Q: What does HSE06 give for interstitial oxygen near the interface between amorphous HfO2 and the underlying amorphous InGaZn4O7 (on the a-HfO2 side, 0.1 Å from interface 2, bonds: 1 O at charge +2, 2 Hf and 1 In at charge -2) (remark: one site in one model; this method missed its lab check; includes rebonding)?
A: The vertical level above valence band of amorphous InGaZn4O7 (charge +1 to 0) is 3.29 eV, the relaxation energy after the vertical transition (charge +1 to 0) is 1.57 eV and the mass-weighted displacement ΔQ between the charge states (+1/0) is 20.4 amu^½ Å.